{"formula": "Cu2CdSnSeTe3", "sg": "Cm", "case": "Co substituting for Cu, 1 in 8", "xc": "DFT (LDA)", "remark": "doubtful: the moment doesn't fit the electron count, so bands are partly filled on this k-mesh", "computed gap between filled and empty levels [eV]": 0.000}
{"formula": "FeCo5Ga4 (110)", "sg": "P4/mmm", "case": "slab thickness = 4.0 Å", "xc": "DFT-r2SCAN", "remark": "doubtful", "work function [eV]": 4.67}
{"formula": "Hf3CuGa3", "sg": "C2/m", "case": "Zr replacing Hf (9-fold site), substituted fraction x = 1/18", "xc": "DFT-HSE06", "density of states within about 0.4 eV of the Fermi level [states/eV per atom]": 0.444}
{"formula": "TaWMo2", "sg": "Immm", "case": "(010) surface, 9.0 Å film", "xc": "DFT-PBEsol", "computed band gap [eV]": 0.00}
{"formula": "SrIr2Ge2 (100)", "sg": "I4/mmm", "case": "slab thickness = 6.3 Å", "xc": "DFT-PBEsol", "surface energy [J/m²]": 1.53}
{"formula": "UVMoO6", "sg": "Cm", "xc": "DFT-r2SCAN", "remark": "doubtful: it includes the strain energy of another functional's geometry", "energy of formation [eV per atom]": -2.79}
{"formula": "Mo2SSeTe2", "sg": "C2/m", "xc": "DFT-r2SCAN", "computed smallest direct gap [eV]": 1.244}
{"formula": "monteponite (CdO)", "case": "vanadium replacing Cd, substituted fraction x = 1/16", "xc": "DFT-r2SCAN", "remark": "doubtful: the run may have ended in a false, metastable or unconverged electronic or spin state", "density of states within about 0.4 eV of the Fermi level [states/eV per atom]": 0.154, "spin polarisation near the Fermi level [%]": 82.51, "net spin moment of the cell [μB]": 2.289, "largest spin moment on one atom [μB]": 1.938}
{"formula": "MgPb2SnSe4", "sg": "P-1", "case": "Cl substituting for Se (next to 1 Mg, 3 Pb and 2 Sn), 1 in 16", "xc": "DFT-HSE06", "computed widest gap near the Fermi level [eV]": 0.795, "computed gap between filled and empty levels [eV]": 0.000}
{"formula": "RuNi4Al5", "sg": "P4/m", "xc": "DFT (LDA)", "remark": "doubtful: it includes the strain energy of another functional's geometry", "energy of formation [eV per atom]": -0.70}
{"formula": "ZnWO4", "sg": "P2/c", "case": "As replacing W, substituted fraction x = 1/4", "xc": "DFT-PBEsol", "net spin moment of the cell [μB]": 1, "largest spin moment on one atom [μB]": 0.218}
{"formula": "TiIrZn2 (110)", "sg": "F-43m", "case": "slab thickness = 12.9 Å", "xc": "HISS+SOC", "computed band gap [eV]": 0.00}
{"formula": "RhMn3Te8", "sg": "R-3m", "case": "sheet, 1 layer", "xc": "DFT-r2SCAN", "work function [eV]": 4.92}
{"formula": "ordered Hg0.2Zn0.8Te (010)", "sg": "Imm2", "case": "slab thickness = 10.9 Å", "xc": "MACE-MPA-0+D3(BJ) (machine-learned potential)", "surface energy [J/m²]": 0.41}
{"formula": "SC16 GaAs", "sg": "Pa-3", "case": "Cu replacing Ga, substituted fraction x = 1/32", "xc": "r²SCAN+D4+SOC", "remark": "doubtful: it includes the strain energy of another functional's geometry", "substitution energy [eV]": 1.27}
{"formula": "Sb6SSe3Te5", "sg": "Cm", "case": "two-dimensional crystal, N = 2 layers", "xc": "HSE06+D3", "remark": "doubtful", "electron affinity [eV]": 4.38}
{"formula": "Pd3SbO8", "sg": "R-3m", "case": "neutral H at an interstitial site, 24 atoms per supercell, pure elements as reference", "xc": "DFT (LDA)", "remark": "doubtful: it includes the strain energy of another functional's geometry", "defect formation energy [eV]": -1.09}
{"formula": "La2Rh2Pd4B", "sg": "P4/mmm", "xc": "DFT-HSE06", "density of states within about 0.4 eV of the Fermi level [states/eV per atom]": 0.144}
{"formula": "Ga3AlN3P", "sg": "Pm", "case": "neutral interstitial N, calculated in a cell of 32 atoms", "xc": "r²SCAN+rVV10", "net spin moment of the cell [μB]": 0.926, "largest spin moment on one atom [μB]": 0.148}
{"formula": "TaSe2", "sg": "R-3m", "xc": "DFT (LDA)", "density of states within about 0.4 eV of the Fermi level [states/eV per atom]": 0.501}
{"formula": "Pt4NiAg", "sg": "P4/mmm", "xc": "DFT-r2SCAN", "computed band gap [eV]": 0.00}
{"formula": "Ba2Sr7", "sg": "P-31m", "case": "neutral H at an interstitial site, calculated in a cell of 27 atoms", "xc": "HISS", "remark": "doubtful", "computed widest gap near the Fermi level [eV]": 0.233, "computed gap between filled and empty levels [eV]": 0.233}
{"formula": "In2Ga4P3Sb3", "sg": "P3m1", "xc": "r²SCAN+rVV10", "computed gap between filled and empty levels [eV]": 0.000}
{"formula": "GaGe2Bi", "sg": "I-42d", "case": "As replacing Ge, substituted fraction x = 1/16", "xc": "DFT-HSE06", "substitution energy [eV]": -0.01}